Computed values

Compound	Symmetry	Case	Method	Atomic volume [A^3/atom]
Os-Fe-Ga compound Os$_{4}$FeGa$_{5}$	P4/mmm	+1.6% biaxial strain in the (110) plane	PET-OMat-S (machine-learned potential)	14.2